{"formula": "Cd1 Cu2 Si1 Te4", "sg": "Ama2", "case": "[100], [010] shear strain component = +2.25%", "xc": "PBEsol", "energy difference ΔE with respect to the unstrained lattice [meV/atom]": 0.644, "shear stress [GPa]": 0.334}
{"formula": "Ta2 W3", "sg": "R-3m", "case": "-1.5% axial strain in the [0001] direction", "xc": "MACE-MPA-0 (machine-learned potential)", "energy difference ΔE with respect to the unstrained lattice [meV/atom]": 3.347, "σ_uniaxial (tensile > 0) [GPa]": -4.290}
{"formula": "Cu4 Sn2 Sr1", "sg": "I4/mcm", "case": "+2.4% biaxial strain parallel to (001)", "xc": "r2SCAN", "remark": "doubtful", "energy difference ΔE with respect to the unstrained lattice [meV/atom]": 9.818}
{"formula": "Ba5 Ga5 Sn1", "sg": "P-6m2", "case": "+3.6% biaxial strain parallel to (0001)", "xc": "LDA", "remark": "doubtful", "energy difference ΔE with respect to the unstrained lattice [meV/atom]": 13.77}
{"formula": "Bi2 O4 Sr1", "sg": "C2/m", "case": "-2% biaxial strain parallel to (100)", "xc": "r²SCAN+D3(BJ)", "energy difference ΔE with respect to the unstrained lattice [meV/atom]": 4.666, "mean biaxial stress (tension positive) [GPa]": -1.881}
{"formula": "Hf2 Nb1 O8 Ti1", "sg": "Cm", "case": "-1.2% axial strain in the [001] direction", "xc": "PBEsol", "energy difference ΔE with respect to the unstrained lattice [meV/atom]": 1.440, "σ_uniaxial (tensile > 0) [GPa]": -2.652}
{"formula": "pyrite-type SiN2", "case": "+2.4% biaxial strain parallel to (001)", "xc": "r2SCAN", "energy difference ΔE with respect to the unstrained lattice [meV/atom]": 20.26, "mean biaxial stress (tension positive) [GPa]": 18.05}
{"formula": "C2N2Te3", "sg": "Pnma", "case": "+1.2% biaxial strain in the (100) plane", "xc": "rVV10", "energy difference ΔE with respect to the unstrained lattice [meV/atom]": 0.572, "mean biaxial stress (tension positive) [GPa]": 0.292}
{"formula": "S6 Se1 Sn7", "sg": "R-3", "case": "+1.5% biaxial strain parallel to (11-20)", "xc": "PET-MAD-S 1.6 (machine-learned potential)", "energy difference ΔE with respect to the unstrained lattice [meV/atom]": 1.863, "mean biaxial stress (tension positive) [GPa]": 0.706}
{"formula": "As1 Au1 O6 Sr2", "sg": "C2/m", "case": "+0.75% biaxial strain parallel to (010)", "xc": "PBEsol", "energy difference ΔE with respect to the unstrained lattice [meV/atom]": 0.801, "mean biaxial stress (tension positive) [GPa]": 1.535}
{"formula": "antiperovskite Li3SeH", "case": "-0.5% biaxial strain parallel to (111)", "xc": "LDA", "energy difference ΔE with respect to the unstrained lattice [meV/atom]": 0.233, "mean biaxial stress (tension positive) [GPa]": -0.594}
{"formula": "ordered Ga0.75Al0.25Te0.25Se0.75", "sg": "P3m1", "case": "+1.5% (0001) biaxial strain, out-of-plane dimension fixed", "xc": "rev-vdW-DF2", "energy difference ΔE with respect to the unstrained lattice [meV/atom]": 3.470, "mean biaxial stress (tension positive) [GPa]": 1.460}